Simulation summary

Crystal & Symmetry & Case & Method & Computed largest gap near E_F [eV] & Computed E_gap (HOMO-LUMO) [eV] \\
\hline
monoclinic CaC2N2S2 & C2/c & Y_{Ca} center, 12.5% Y & r2SCAN+D3(BJ)-ATM & 3.282 & 0.198 \\
triclinic Zn8SSe7 & P1 & Cd_{Zn} center (site 3 of 6), 1 in 24 & HSE & 2.388 & 2.388 \\